Relaxed structures from a DFT study of the gas-phase ligand exchange Ta(CH3O)5 + Al(CH3)3 → Ta(CH3O)4(CH3) + Al(CH3O)(CH3)2

They can include metastable forms and fragments. Learned potentials proposed many of the starting structures.

A free molecule (5 C, 15 H, 4 O and 1 Ta atoms, singlet), relaxed in ωB97X-D3(BJ):
25
pbc="F F F"
Ta -0.007 -0.133 0.291
C -0.03 -1.091 2.217
H 0.818 -1.789 2.295
H 0.044 -0.35 3.028
H -0.965 -1.66 2.342
C -2.822 1.112 -0.224
H -2.409 2.068 0.142
H -3.142 1.237 -1.273
H -3.709 0.853 0.378
O -1.866 0.09 -0.121
C 2.841 -0.557 -0.903
H 3.69 -0.888 -0.281
H 3.22 0.167 -1.645
H 2.427 -1.433 -1.434
O 1.863 0.037 -0.092
C 0.891 2.826 0.762
H 0.937 3.259 1.776
H 1.908 2.516 0.462
H 0.534 3.609 0.07
O 0.02 1.728 0.753
C -0.882 -2.342 -1.741
H -1.895 -1.906 -1.709
H -0.942 -3.405 -1.449
H -0.501 -2.291 -2.776
O -0.024 -1.658 -0.869

The products' complex (1 Al, 8 C, 24 H, 5 O and 1 Ta atoms, singlet), relaxed in ωB97X-D3(BJ):
39
pbc="F F F"
Ta 0.432 -0.902 0.56
C -1.447 0.735 2.463
H -2.544 0.693 2.582
H -1.185 1.683 1.961
H -0.989 0.731 3.468
O -0.998 -0.362 1.721
C -2.177 -1.232 -1.135
H -2.025 -2.316 -1.247
H -2.738 -1.04 -0.205
H -2.769 -0.868 -1.989
O -0.917 -0.577 -1.101
C -0.874 -3.479 1.64
H -1.446 -4.138 0.965
H -1.571 -2.821 2.185
H -0.33 -4.109 2.363
O 0.044 -2.717 0.896
C 1.603 2.053 0.031
H 1.912 2.194 1.077
H 1.335 3.034 -0.394
H 2.454 1.648 -0.54
O 0.489 1.179 -0.03
C 3.088 -1.041 -1.278
H 2.967 -0.355 -2.134
H 3.846 -0.62 -0.592
H 3.459 -2.009 -1.656
O 1.876 -1.216 -0.614
Al -0.705 1.214 -1.422
C 0.25 1.586 -3.092
H 0.582 2.637 -3.163
H -0.386 1.399 -3.975
H 1.147 0.951 -3.204
C 1.838 -0.364 2.153
H 1.891 -1.226 2.844
H 2.862 -0.166 1.798
H 1.501 0.501 2.748
C -2.359 2.173 -0.987
H -2.172 3.249 -0.822
H -3.102 2.109 -1.801
H -2.842 1.787 -0.073

An intermediate (1 Al, 8 C, 24 H, 5 O and 1 Ta atoms, singlet), relaxed in ωB97X-D3(BJ):
39
pbc="F F F"
Ta -0.765 -0.769 -0.028
C 0.241 -0.935 -3.034
H 0.063 0.057 -3.484
H -0.015 -1.708 -3.779
H 1.313 -1.017 -2.787
O -0.539 -1.106 -1.887
C -0.643 -3.147 1.89
H -0.656 -2.394 2.697
H -1.574 -3.736 1.938
H 0.211 -3.827 2.045
O -0.535 -2.528 0.63
C 2.187 -1.186 0.944
H 3.221 -0.823 0.832
H 1.854 -0.998 1.978
H 2.16 -2.267 0.745
O 1.342 -0.516 0.017
C -1.417 1.075 2.436
H -1.235 0.935 3.515
H -2.507 1.117 2.262
H -0.971 2.038 2.135
O -0.854 0.017 1.713
C -3.592 -0.736 -1.286
H -4.057 0.253 -1.437
H -4.387 -1.459 -1.038
H -3.104 -1.048 -2.226
O -2.658 -0.675 -0.239
Al 1.414 1.303 -0.205
C 2.505 1.824 -1.752
H 2.471 2.919 -1.902
H 3.567 1.566 -1.596
H 2.193 1.359 -2.701
C 1.884 2.127 1.519
H 1.435 1.621 2.389
H 1.582 3.189 1.568
H 2.979 2.115 1.667
C -0.555 1.61 -0.782
H -0.403 2.637 -0.395
H -1.602 1.431 -0.481
H -0.553 1.682 -1.879

An intermediate (1 Al, 8 C, 24 H, 5 O and 1 Ta atoms, singlet), relaxed in ωB97X-D3(BJ):
39
pbc="F F F"
Ta -0.752 -0.279 0.813
C -1.91 2.375 -0.491
H -1.41 2.168 -1.452
H -2.997 2.46 -0.665
H -1.544 3.345 -0.113
O -1.645 1.364 0.436
C -3.424 -0.978 -0.487
H -3.343 -0.914 -1.587
H -3.792 -0.011 -0.106
H -4.159 -1.761 -0.239
O -2.178 -1.308 0.075
C -0.643 -0.929 3.833
H 0.017 -0.263 4.415
H -0.085 -1.845 3.569
H -1.508 -1.2 4.461
O -1.084 -0.272 2.674
C -0.235 -0.672 -2.344
H -0.785 -1.606 -2.153
H 0.677 -0.904 -2.917
H -0.871 -0.001 -2.946
O 0.104 -0.051 -1.118
C 0.837 -2.888 0.141
H 0.006 -3.519 -0.223
H 1.525 -3.518 0.731
H 1.39 -2.495 -0.729
O 0.34 -1.846 0.929
Al 1.617 0.865 -0.678
C 3.205 -0.27 -0.913
H 3.268 -1.072 -0.159
H 3.235 -0.756 -1.905
H 4.132 0.325 -0.833
C 1.608 2.649 -1.503
H 2.592 3.14 -1.402
H 0.861 3.331 -1.064
H 1.397 2.598 -2.587
C 1.254 1.051 1.361
H 0.568 1.756 1.855
H 2.175 1.656 1.239
H 1.556 0.274 2.08
